crystal	system	theory	remark	result
Te-doped 4H-SiC (P6₃mc, 3.0×10²¹ cm⁻³, 6.25% of C sites substituted)	ordered array of neutral impurities on hexagonal (h) sites, 4 nearest-neighbor Si, pure host's r2SCAN lattice, local symmetry 3m, spin-orbit coupling neglected	TASK on r2SCAN geometries	not checked against measurements; another form is close in energy, and other methods may prefer it; the valence band edge is ill-defined	calculated mean energy of the lowest impurity band in the gap (above the valence band edge) 0.31 eV; calculated bottom of the lowest impurity band in the gap (above the valence band edge) -0.70 eV; calculated top of the lowest impurity band in the gap (above the valence band edge) 1.13 eV; filling of the lowest impurity band in the gap 100 %; share on Te of the lowest impurity band in the gap 37 %; share on Te's neighbors of the lowest impurity band in the gap 17 %
Sn-doped 4H-SiC (P6₃mc, 3.0×10²¹ cm⁻³, 6.25% of C sites substituted)	ordered array of neutral impurities on hexagonal (h) sites, 4 nearest-neighbor Si, pure host's r2SCAN lattice, local symmetry 3m, spin-orbit coupling neglected	r2SCAN	not checked against measurements; another form is close in energy, and other methods may prefer it; the doped cell is a semimetal	calculated mean energy of the lowest impurity band in the gap (above the valence band edge) 1.13 eV; calculated bottom of the lowest impurity band in the gap (above the valence band edge) 0.72 eV; calculated top of the lowest impurity band in the gap (above the valence band edge) 1.55 eV; filling of the lowest impurity band in the gap 100 %; share on Sn of the lowest impurity band in the gap 34 %; share on Sn's neighbors of the lowest impurity band in the gap 21 %